Calculated properties

tetragonal Fe3Ge in I4/mmm, tetragonal, double counting: fixed, kelvin: 600 / r²SCAN+DMFT at 600 K with a fixed double counting, paramagnetic / paramagnet's largest lasting local moment along one axis by DMFT: 1.99 μB / largest instantaneous local moment along one axis by DMFT: 2.41 μB
orthorhombic V4SiAs4 in Pmmn, orthorhombic / r²SCAN+rVV10 / volume: 14.6 Å³/atom
tetragonal MnNi3 in I4/mmm, tetragonal / DFT (r2SCAN) / density: 8.56 g/cm³ / energy above competing phases: 70 meV/atom / cohesive energy: 4.41 eV/atom / states at Fermi level: 0.89 per eV per atom
monoclinic CoAl2 in P21/c, monoclinic / DFT (r2SCAN) / energy of formation: -0.30 eV/atom
orthorhombic InAsSe3 in Pmn21, orthorhombic / r²SCAN+rVV10 / density: 5.21 g/cm³ / energy above competing phases: 85 meV/atom / cohesive energy: 3.08 eV/atom
K5Sr3Nb4Mo4O24 in C2 / DFT (r2SCAN) / bulk modulus: 188 GPa
CaCu4Sn in F-43m / DFT (r2SCAN) / energy of formation: -0.21 eV/atom
FrRbRaSrBi2 in Pmc21 / DFT (r2SCAN) / energy of formation: -0.84 eV/atom
(110) orthorhombic Gd2NF3 surface in Ibam, orthorhombic / DFT (r2SCAN) / ionization energy: 4.29 eV
hexagonal ScMoN2 in P63/mmc, hexagonal / DFT (r2SCAN) / density: 6.71 g/cm³ / cohesive energy: 6.04 eV/atom / states at Fermi level: 0.761 per eV per atom
orthorhombic NaV3O5 in Cmcm, orthorhombic / DFT (r2SCAN) / volume: 10.1 Å³/atom
monoclinic LaTiSbS6 in P21/c, monoclinic / r²SCAN+rVV10 / energy of formation: -1.24 eV/atom
layered perovskite Sr2MoO4 in I4/mmm / r²SCAN+Gutzwiller / mass enhancement by the Gutzwiller approximation: 1.08 / root-mean-square local moment along one axis by the Gutzwiller approximation, on the most magnetic site: 1.62 μB
tetragonal Li3CuTe2 in P-4m2, tetragonal / r²SCAN+rVV10 / energy of formation: -0.84 eV/atom
triclinic VSbP in P1, triclinic / r²SCAN+rVV10 / energy of formation: -0.57 eV/atom
Sc3B in P63/mmc / DFT (r2SCAN) / volume: 21.0 Å³/atom